Computed values

At the PBE level, 3C-SiC(1 1 0) surface (H-passivated thin film, t = 6.2 Å) shows a VBM depth below vacuum of 5.16 eV.

According to SevenNet-0 (machine-learned potential), aluminum on the zinc site in InGaZnO4 (R3m) (sublattice concentration 1/7) has a substitution energy E_sub of -3.30 eV.

At the PBE level, W2Mo5(0 0 1) surface (C2/m) (slab thickness = 10.3 Å) shows a work function of 3.95 eV.

At the PBE level, CdHgBeTe3(11-20) surface (P3m1) (slab thickness = 4.5 Å) shows a VBM depth below vacuum of 5.43 eV.